| Compound | Symmetry | Case | Functional | Remark | Result |
|---|---|---|---|---|---|
| Sc2HfO | P63/mmc, No. 194 | - | vdW-DF3-opt1 | - | D(E) averaged from about 0.2 eV below to about 0.2 eV above EF 0.783 states/eV per atom |
| ordered In0.4Al0.6P | I-4m2, No. 119 | pressurized to 3 GPa | vdW-DF3-opt2 | - | average volume per atom 21.8 Å^3/atom |
| TaPd2Ni | P4/mmm, No. 123 | biaxial ε∥ = -3.6%, (001) plane | hybrid DFT (HSE06) | - | average volume per atom 13.8 Å^3/atom |
| MgGa2HfO6 | R3, No. 146 | - | AK13 | - | effective mass of electrons 0.48 m0 |
| CsSr2O6I | R-3, No. 148 | - | r²SCAN+D4 | without LO-TO splitting | top zone-centre optical mode 719 cm-1 |
| ordered ZnS0.5Se0.5 | P3m1, No. 156 | biaxial ε∥ = -0.5%, (0001) plane | hybrid DFT (HSE06) | - | calculated energy band gap 2.69 eV |
| TiCu3Al4 | P4/mmm, No. 123 | - | rVV10 | doubtful: it includes the strain energy of another functional's geometry | enthalpy of formation -0.22 eV atom⁻¹ |
| Pb5CdSe6 | C2/m, No. 12 | - | optPBE-vdW | - | enthalpy of formation -0.58 eV atom⁻¹ |
| Hf2MoPd | Fm-3m | - | DFT (PBEsol) | - | θD from elastic constants 309.0 K |
| BaAg2Si2 | I4/mmm, No. 139 | biaxial ε∥ = -2%, (110) plane | hybrid DFT (HSE06) | - | minimum optical phonon frequency ω_min at the Γ point (imaginary modes negative) 69.99 cm-1 |
| rocksalt strontium monosulfide | - | - | DFT (r2SCAN) | - | maximum phonon frequency at Γ (simulation cell) 221.4 cm-1 |
| Bi3SbS4Br4 | P1, No. 1 | biaxial ε∥ = -1.2%, (100) plane | r²SCAN+D3(BJ) | - | largest Sb–ligand distance in the first coordination shell 2.545 Å; relative change in the (100) interplanar spacing 1.091 % |
| Tl2Ga3P3S3 | Pm, No. 6 | - | PET-OMAD-S+D3(BJ) (machine-learned potential) | - | B0 46 GPa |
| ordered Sr0.5Ca0.5InSn4 | C2/m, No. 12 | - | DFT (PBEsol) | - | D(E) averaged from about 0.4 eV below to about 0.4 eV above EF 0.445 states/eV per atom; maximum phonon frequency at Γ (simulation cell) 154.1 cm-1; energy relative to the composition-weighted average of SrInSn4 and CaInSn4 in their Immm forms 3.551 meV per atom |
| AgZn2AlSe4 | I-42m, No. 121 | - | DFT (LDA) | - | effective mass of electrons 0.10 m0 |
| FeIr4Ge3 | P4/mmm | - | DFT (PBEsol) | - | minimum optical phonon frequency ω_min at the Γ point (imaginary modes negative) 36.84 cm-1 |
| NaAlZrO4 | I-4, No. 82 | - | DFT (LDA) | - | calculated direct band gap 4.279 eV |
| Cu2ZnSiSSe3 | Cm, No. 8 | biaxial ε∥ = +0.8%, (001) plane | PBE0 | - | minimum optical phonon frequency ω_min at the Γ point (imaginary modes negative) 68.80 cm-1 |
| ordered Cd0.375Hg0.25Zn0.375S | P3m1, No. 156 | - | hybrid DFT (HSE06) | without LO-TO splitting | top zone-centre optical mode 333 cm-1 |
| SrAu2Al | R-3m, No. 166 | - | DFT (r2SCAN) | - | ρ 8.887 g/cm3; mean nearest-neighbour distance 2.823 Å; cell length a 4.477 Å; cell parameter along the c axis 16.42 Å; mean bond length between the Au site and its 6 nearest neighbours 2.750 Å |
| Sn2Pb3S2Te3 | Cm, No. 8 | - | PET-MAD-S 1.6 (machine-learned potential) | - | average volume per atom 31.1 Å^3/atom |
| Cu3O | P-31m, No. 162 | - | r²SCAN+D4 | - | calculated energy band gap 0.00 eV |
| La3ZnIn2 | P4/mmm, No. 123 | - | hybrid DFT (HSE06) | without LO-TO splitting | top zone-centre optical mode 116 cm-1 |
| KGaTe2 | I4/mcm | - | PET-OMAD-S (machine-learned potential) | - | arithmetic mean of the Voigt and Reuss shear moduli 14.30 GPa; isotropic Young's modulus in the Voigt–Reuss–Hill (VRH) scheme 34.87 GPa; elastic tensor component C11 35.07 GPa; elastic tensor component C12 13.90 GPa; elastic tensor component C13 8.46 GPa; elastic tensor component C33 56.32 GPa |